First-principles data

monoclinic HfO2 (space group P21/c), Na on Hf's site, net spin 1 μB at charge 0 and 0 μB at charge -1, in a metastable form at charge 0 | r²SCAN (remark: such values missed their lab check) | ħΩ (charge 0, 0/-1 configuration coordinate): 25 meV | Franck–Condon relaxation energy in charge state -1 after a vertical transition from charge state 0: 1.21 eV | electron–phonon coupling strength (Huang–Rhys factor) in charge state -1, from the geometry of charge state 0: 33 | ħΩ (charge -1, 0/-1 configuration coordinate): 31 meV | PL FWHM (0 K, electron capture, initial charge 0): 0.54 eV